First-principles data

a vertical ScOBr/HfS2 heterostructure of monolayers was studied in HSE06 with r2SCAN's spin-orbit shift, where its computed band gap E_g of HfS2 equals 2.01 eV and its computed band gap E_g of ScOBr equals 4.83 eV.

orthorhombic CsS(011)/hexagonal MoSe2(0001) was studied in r2SCAN+rVV10, where its work of separation W_sep equals 0.254 J m⁻², its minimum interfacial distance equals 3.59 angstrom and its interfacial dipole equals -1.38 eV.

Within r2SCAN+rVV10, A15 W(100)/cubic SrTe(100) is found to have a minimum interfacial distance of 2.88 angstrom and an interfacial dipole of 1.91 eV.

Within r2SCAN with HSE06 band edges, TiSi on top of AlGaSb2(110) (remark: this method failed a lab check: a barrier's change between two contacts on one III–V crystal; this method failed a lab check: a barrier's change between two nitrides or other such compounds on Si or Ge) is found to have an electron Schottky barrier of 0.494 eV and a hole Schottky barrier of 0.354 eV.

Within HSE06+SOC, the Ga0.1875In0.8125As–In0.6875Ga0.3125As0.75Sb0.25 heterointerface, (001) orientation, at the in-plane lattice constant of In0.625Al0.375As is found to have a conduction band offset E_c(In0.6875Ga0.3125As0.75Sb0.25) − E_c(Ga0.1875In0.8125As) of 0.105 eV, a valence band offset E_v(Ga0.1875In0.8125As) − E_v(In0.6875Ga0.3125As0.75Sb0.25) of -0.308 eV, a computed band gap E_g of Ga0.1875In0.8125As of 0.412 eV and a computed band gap E_g of In0.6875Ga0.3125As0.75Sb0.25 of 0.209 eV.

a-Mg0.8Si0.2O0.73N0.31/GaN was studied in dielectric-dependent PBE0 (remark: a learned potential made the glass), where its computed E_g of the dielectric equals 4.53 eV.

Within r2SCAN+rVV10, body-centered cubic Ta(110)/corundum-type Cr2O3(01-12) (remark: this method failed a lab check: work of separation) is found to have a work of separation W_sep of 2.82 J m⁻².

a hexagonal TaB2(10-11)/monoclinic BaBiO3(10-1) Schottky contact was studied in r2SCAN+rVV10 with HSE06 band edges (remark: this method failed a lab check: a barrier's change between two metals on one substrate), where its electron Schottky barrier equals -0.555 eV and its hole Schottky barrier equals 1.14 eV.

Ti2B (No. 140) was studied in DFT (r2SCAN), where its ΔE_f equals -0.4 eV per atom.

Within HSE06 with r2SCAN's spin-orbit shift, a vertical SnS/TiNBr heterostructure of monolayers (remark: unreliable, as it has next to no gap) is found to have a computed band gap E_g of TiNBr of 1.60 eV and a computed band gap E_g of SnS of 2.13 eV.

Within r2SCAN+rVV10, trigonal PtS2(0001)/orthorhombic TaVO5(010) is found to have a work of separation W_sep of 0.220 J m⁻², a minimum interfacial distance of 2.86 angstrom and an interfacial dipole of -0.385 eV.

face-centered cubic Al(110)/tetragonal Ag2BaGeS4(100) was studied in r2SCAN+rVV10, where its minimum interfacial distance equals 2.32 angstrom and its interfacial dipole equals -0.696 eV.